Calculated properties

zincblende BN, hydrogen–hydrogen complex (H_i–H_i), charge +1, spin 1/2, about C3v symmetry, nucleus: N with 4 B at 1.51 to 1.58 Å, 2.01 Å from the atom with the most spin, mean of 3 alike by DFT-HSE06 (remark: this charge is never the stable one) -> Np↑ − Np↓ in the atom's PAW sphere 0.024 electrons
monoclinic HfO2 (space group P21/c, no. 14), substitutional osmium on the hafnium site (Os_Hf), charge +3, spin 1/2, about C1 symmetry, nucleus: O with 1 Os at 1.94 Å and 3 Hf at 2.27 to 2.43 Å, 1.94 Å from the atom with the most spin by DFT-HSE06 -> Np↑ − Np↓ in the atom's PAW sphere 0.058 electrons
α-Al2O3, carbon–lanthanum complex (C_Al–La_Al), charge 0, spin 1/2, about C1 symmetry, nucleus: O with 1 C at 1.42 Å and 3 Al at 1.90 to 2.11 Å, 1.42 Å from the atom with the most spin by DFT-HSE06 -> Np↑ − Np↓ in the atom's PAW sphere 0.034 electrons